According to HSE03+SOC, ZnTi$_2$La (No. 99) has a volume of 20.9 Å³/atom. At the PET-OMat-S (machine-learned potential) level, NbMo7 (P4/mmm) shows a formation energy of -0.04 eV/atom.